compound & case & functional & remark & result \\
\hline
interstitial O near the interface of SiO$_2$ with the polar 4H-SiC faces, (0001) and (000-1) & 2.0 Å into the amorphous SiO2 from interface 2, the C face, (000-1), of 4H-SiC against SiO2, bonded to 1 O + 1 Si at charge 0, bonded to 2 Si at charge -2, Fermi level at the VBM of 4H-SiC, against O2 molecules & HSE & one site in one model; its rebonding leaves an atom further out short of a bond; its depth differs with its charge; not checked against measurements & defect formation energy E$_f$ for q = -1 2.59 eV \\
Ge(GeH$_3$)$_2$(OH)-GeH$_3$ as a germanium cluster model, Ge-Ge bond oxidized by H$_2$O$_2$(aq) with HF(aq) & +3 explicit H2O, [preassociated etchant] = 1 M, stepwise oxidation & LC-ωPBE-D3(BJ)/SMD//B3LYP-D4 & this method missed its lab check & ΔG(separated reactants → reactant complex) at 25 °C 10.8 kJ/mol; free energy of the adduct intermediate relative to the isolated reactants at 25 °C 23.6 kJ/mol; free energy of the second transition state (Ge–O bond forming, Ge–Ge and O–O bonds breaking, hydrogen transfer) with respect to the isolated reactants at 25 °C 157.0 kJ/mol; G(product complex) − G(separated reactants) at 25 °C -361.9 kJ/mol \\